{"compound": "In4Ge2TeS", "space_group": "I-4", "method": "r2SCAN+rVV10", "energy of mixing from In2GeTe and In2GeS in the I-42d structure [meV/atom]": 16.55}